DFT results

| compound | symmetry | case | theory | remark | result |
|---|---|---|---|---|---|
| Ge4S2SeTe | P21/m | (010) surface, 3.9 Å film | DFT-HSE06 | - | IP 5.12 eV |
| hexagonal hafnium titanium germanide Hf3Ti2Ge3 | P63/mcm | - | vdW-DF2 | - | electronic density of states near the Fermi level (within about 0.4 eV) 0.659 states/eV per atom |
| orthorhombic lutetium bismuth oxide LuBiO3(100) | Pnma | 12.2 Å slab | WC | doubtful: it includes the strain energy of another functional's geometry | surface energy γ 1.03 J m⁻² |
| KAgLa2Cd2F12 | P-6 | - | DFT-r2SCAN | - | computed band-gap energy 3.36 eV |